Calculated properties

| crystal | symmetry | system | theory | remark | result |
|---|---|---|---|---|---|
| Al4NiY | Cmcm, #63 | r2SCAN structure, axes a < c < b | HSE06 + Boltzmann transport with a constant relaxation time | the same calculation in r2SCAN missed its lab check on Hall coefficients for a constant mean free path; so anisotropic that a polycrystal's value can lie far from the mean | normal Hall coefficient at 295 K (low field along a, negative for n-type conduction) 2.10 ×10⁻¹⁰ m³/C; ordinary R_H at 295 K (H ∥ b, low-field limit, negative if electron-like) 0.771 ×10⁻¹⁰ m³/C; weak-field ordinary Hall constant at 295 K for a c-axis field (positive if hole-like) 1.24 ×10⁻¹⁰ m³/C; ordinary Hall effect (OHE) coefficient averaged over orientations at 295 K (weak field, negative for electrons) 1.37 ×10⁻¹⁰ m³/C |
| OH-covered wurtzite CoO(0001) (5.7 bridging OH/nm²) as a model for the native oxide on Co | - | reaction OH* + Hacac → acac* + H2O (Hacac = acetylacetone (enol)), 1.40 nm² cell | r2SCAN+rVV10 | - | H–O separation at the saddle point for the bond that forms 2.16 Å; Co–O separation at the saddle point for the bond that forms 2.60 Å; d_TS(O–H) of the bond cleaved in the reaction 0.98 Å; shorter of the two scissile cobalt–oxygen bond distances at the transition state 2.02 Å; cobalt–oxygen distance in the transition state for the longer of the two such bonds broken in the reaction 2.02 Å; lower limit on the imaginary-mode wavenumber at the TS 95 cm^-1 |
| gas-phase reaction SiH3(OiPr) → SiH2 + iPrOH | - | - | transition-state theory on r2SCAN-D4//PBE0-D3(BJ) | not checked against measurements; the saddle lies below the separated products | log10 k∞ (s⁻¹) at 200 °C -20.0; log10 k∞ (s⁻¹) at 300 °C -14.1; log10 k∞ (s⁻¹) at 400 °C -10.0 |
| MoP | P-6m2, #187 | freestanding [0001]-oriented nanowire, 1.18 nm in diameter,, 24 atoms per repeat, as Mo12P12 | PBEsol on rescaled r2SCAN geometries | not checked against measurements | per-atom excess energy E_exc vs. bulk (0 K) 0.766 eV/atom; excess energy per unit nominal surface area at 0 K 2.54 J/m2 |